r2SCAN+rVV10 gives a rearranged form of hydroxylated hexagonal La2O3(0001), with OH, after adsorbing 1.7 HCl per nm² (1.20 nm² cell) (remark: a rebuilt layer, which a real surface needn't reach; from a provisional projection) an initial-state average ICOHP of the back bonds to La left unbroken, for surface O that gains 1 added H neighbors of -2.99 eV and a mean ICOHP of the intact O–La back bonds after modification, for surface O bonded to 1 added H of -2.34 eV.